Calculated properties

Cl2CuK (I-42d), biaxially strained by +0.75% in the (001) plane by HSE06 hybrid DFT => computed minimum direct energy gap 3.019 eV
Ga2PdYZn (I-4m2) by r2SCAN meta-GGA => formation energy -0.68 eV/atom
CdO2Zn (P-4m2) by DFT-LDA => C44 36.81 GPa, Voigt-Reuss-Hill Poisson ratio ν_VRH 0.413, aggregate compressional wave velocity VP 5.105 km/s, transverse elastic wave velocity in the polycrystal 1.966 km/s, Debye characteristic temperature from elastic data 281.1 K
CoGe4Ir3La4 (I-42m) by PET-OMat-S (machine-learned potential) => volume per atom 22.0 Å³/atom
AuAt (F-43m) by r2SCAN meta-GGA => formation energy -0.05 eV/atom
CdCu2GeSSeTe2 (Cm) by rev-vdW-DF2 => volume per atom 25.8 Å³/atom
Mg2SiSnSr (I4mm) by HSE06 hybrid DFT => volume per atom 25.3 Å³/atom
HgZnSSe (R3m) by HSE06 hybrid DFT => computed minimum direct energy gap 0.683 eV